Calculated properties

An O atom (of a hydroxyl; neighbours Ga at 1.84 Å (which has 4 O), Ga at 2.10 Å (5 O); H at 1.003 Å; 1.0 Å from the defect) at interstitial H (charge -1; as a hydroxyl; nearest metals Ga at 2.5 Å, Ga at 2.5 Å, Ga at 2.8 Å, Ga at 3.0 Å and Ga at 3.0 Å) in amorphous form of Ga2O3 was studied in r2SCAN (remark: such values missed their lab check; a learned potential made the glass; metals trap two of the electrons, and in HSE06 such forms are almost never as stable as charge +1; includes a lasting rearrangement of the glass), where its quadrupole coupling C_Q of ¹⁷O equals 6.29 MHz and its field-gradient asymmetry η equals 0.60.
An O atom (bonded to 1 In, 1 Ga and 1 Zn; to 2 In, 1 Ga and 1 Zn without the defect; 2.59 Å from the defect) at an O vacancy (charge +2; the missing O was bonded to 1 In, 2 Ga and 1 Zn; nearest metals Zn at 2.0 Å, In at 2.1 Å, Ga at 2.2 Å, Ga at 2.3 Å and In at 3.7 Å) in amorphous InGaZnO_x (In/Ga/Zn molar ratio 3/1/2) was studied in r2SCAN (remark: such values missed their lab check; a learned potential made the glass; includes a lasting rearrangement of the glass), where its quadrupole coupling C_Q of ¹⁷O equals -2.70 MHz and its field-gradient asymmetry η equals 0.63.
An O atom (bonded to 3 In and 1 Ga; 3.47 Å from the defect) at interstitial H (charge -1; as H on metal; nearest metals In at 1.8 Å, In at 2.1 Å, In at 2.9 Å, In at 2.9 Å and In at 3.2 Å) in amorphous InGaZnO_x (In/Ga/Zn molar ratio 10/1/1) was studied in HSE06 on r2SCAN geometries (remark: such values missed their lab check; a learned potential made the glass; usually not the lowest form at this charge), where its quadrupole coupling C_Q of ¹⁷O equals 2.94 MHz.
An O atom (bonded to 4 In; 3.42 Å from the defect) at interstitial H (charge -1; as a hydroxyl; nearest metals In at 2.6 Å, In at 2.7 Å, In at 3.0 Å, Zn at 3.0 Å and In at 3.2 Å) in amorphous InGaZnO_x (In/Ga/Zn molar ratio 4/2/3) was studied in LAK on r2SCAN geometries (remark: such values missed their lab check; a learned potential made the glass; metals trap two of the electrons, and in HSE06 such forms are almost never as stable as charge +1), where its quadrupole coupling C_Q of ¹⁷O equals 2.12 MHz.
Within HSE06 on r2SCAN geometries, an O atom (bonded to 1 Ga and 2 Zn at 1.79 to 1.97 Å) in amorphous Ga-Zn oxide (Ga:Zn = 1:5) (defect-free, quenched sample 2) (remark: such values missed their lab check; a learned potential made the glass) is found to have a quadrupole coupling C_Q of ¹⁷O of 4.25 MHz.
Within LAK on r2SCAN geometries, an O atom (bonded to 2 In, 1 Ga and 1 Zn; 3.70 Å from the defect) at interstitial H (charge +1; as a hydroxyl; nearest metals Ga at 2.3 Å, Ga at 2.7 Å, Zn at 2.7 Å, In at 2.8 Å and Zn at 3.0 Å) in a-InGaZnO4 (cooling rate 270 K/ps) (remark: such values missed their lab check; a learned potential made the glass) is found to have a quadrupole coupling C_Q of ¹⁷O of -1.51 MHz.
Within r2SCAN, an O atom (bonded to 3 In and 1 Ga; 3.30 Å from the defect) at an O vacancy (charge +2; the missing O was bonded to 3 In; nearest metals In at 2.3 Å, In at 2.4 Å, In at 2.5 Å, In at 2.8 Å and Ga at 3.7 Å) in amorphous In-Ga mixed oxide with a molar In-to-Ga ratio of 3:1 (remark: such values missed their lab check; a learned potential made the glass) is found to have a quadrupole coupling C_Q of ¹⁷O of -2.01 MHz and a field-gradient asymmetry η of 0.65.
An O atom (bonded to 1 Ga and 2 Zn at 1.92 to 2.06 Å) in amorphous InGaZnO_x (In/Ga/Zn molar ratio 1/3/2) (defect-free, quenched sample 7) was studied in LAK on r2SCAN geometries (remark: such values missed their lab check; a learned potential made the glass), where its quadrupole coupling C_Q of ¹⁷O equals 3.39 MHz.
Within HSE06 on r2SCAN geometries, an O atom (bonded to 4 In; 3.95 Å from the defect) at interstitial H (charge -1; as a hydroxyl; nearest metals Zn at 2.6 Å, In at 2.6 Å, Zn at 3.0 Å, In at 3.0 Å and In at 3.2 Å) in amorphous In-Ga-Zn oxide (In:Ga:Zn = 5:1:3) (remark: such values missed their lab check; a learned potential made the glass; it may ionize in a larger cell; metals trap two of the electrons, and in HSE06 such forms are almost never as stable as charge +1; includes a lasting rearrangement of the glass) is found to have a quadrupole coupling C_Q of ¹⁷O of 3.24 MHz.
Within r2SCAN, an O atom (bonded to 4 In; 2.57 Å from the defect) at an O vacancy holding one H (charge +1; as H on metal; the missing O was bonded to 3 In and 1 Zn; nearest metals Zn at 2.0 Å, In at 2.2 Å, In at 2.2 Å, In at 2.7 Å and Zn at 3.3 Å) in amorphous In-Zn mixed oxide with a molar In-to-Zn ratio of 1:1 (remark: such values missed their lab check; a learned potential made the glass) is found to have a quadrupole coupling C_Q of ¹⁷O of 2.68 MHz and a field-gradient asymmetry η of 0.52.
An O atom (bonded to 1 Ga and 2 Zn; 3.14 Å from the defect) at an O vacancy holding two H (charge 0; as two H on metals; the missing O was bonded to 2 Ga and 2 Zn; nearest metals Ga at 1.9 Å, Zn at 2.3 Å, Zn at 2.7 Å, Zn at 3.0 Å and Ga at 3.0 Å) in amorphous Ga-Zn mixed oxide with a molar Ga-to-Zn ratio of 1:1 was studied in HSE06 on r2SCAN geometries (remark: such values missed their lab check; a learned potential made the glass), where its quadrupole coupling C_Q of ¹⁷O equals 4.13 MHz.
Within r2SCAN, an O atom (bonded to 3 In and 1 Ga; 3.28 Å from the defect) at an O vacancy holding two H (charge +2; as one H on metal and a hydroxyl; the missing O was bonded to 1 In and 2 Ga; nearest metals Ga at 1.8 Å, Ga at 1.9 Å, In at 2.4 Å, Ga at 3.4 Å and In at 3.8 Å) in amorphous In-Ga mixed oxide with a molar In-to-Ga ratio of 1:1 (remark: such values missed their lab check; a learned potential made the glass) is found to have a quadrupole coupling C_Q of ¹⁷O of 2.19 MHz and a field-gradient asymmetry η of 0.57.
An O atom (bonded to 2 In, 1 Ga and 1 Zn; 2.39 Å from the defect) at an O vacancy holding one H (charge +1; as H on metal; the missing O was bonded to 1 In, 1 Ga and 1 Zn; nearest metals Ga at 1.6 Å, In at 2.1 Å, Zn at 2.4 Å, Zn at 3.2 Å and Zn at 3.3 Å) in amorphous InGaZnO_x (In/Ga/Zn molar ratio 1/1/2) was studied in r2SCAN (remark: such values missed their lab check; a learned potential made the glass), where its quadrupole coupling C_Q of ¹⁷O equals -3.46 MHz and its field-gradient asymmetry η equals 0.66.
An O atom (bonded to 1 In and 2 Ga; 3.11 Å from the defect) at interstitial H (charge -1; as a hydroxyl; nearest metals Ga at 2.4 Å, Zn at 2.6 Å, In at 2.7 Å, Ga at 2.8 Å and In at 2.9 Å) in amorphous InGaZnO_x (In/Ga/Zn molar ratio 3/2/1) was studied in HSE06 on r2SCAN geometries (remark: such values missed their lab check; a learned potential made the glass; it may ionize in a larger cell; metals trap two of the electrons, and in HSE06 such forms are almost never as stable as charge +1), where its quadrupole coupling C_Q of ¹⁷O equals 3.78 MHz.
An O atom (bonded to 2 In and 1 Ga; 3.36 Å from the defect) at interstitial H (charge +1; as a hydroxyl; nearest metals In at 2.3 Å, Ga at 2.6 Å, In at 2.6 Å, In at 2.7 Å and Ga at 2.9 Å) in amorphous In-Ga-Zn oxide (In:Ga:Zn = 2:2:1) was studied in HSE06 on r2SCAN geometries (remark: such values missed their lab check; a learned potential made the glass), where its quadrupole coupling C_Q of ¹⁷O equals 5.56 MHz.
Within HSE06 on r2SCAN geometries, an O atom (bonded to 1 In, 1 Ga and 1 Zn; 3.61 Å from the defect) at an O vacancy holding one H (charge +1; as H on metal; the missing O was bonded to 2 In and 2 Zn; nearest metals Zn at 1.8 Å, Zn at 2.0 Å, In at 2.3 Å, In at 2.6 Å and Ga at 3.4 Å) in amorphous InGaZnO_x (In/Ga/Zn molar ratio 2/1/1) (remark: such values missed their lab check; a learned potential made the glass) is found to have a quadrupole coupling C_Q of ¹⁷O of 5.53 MHz.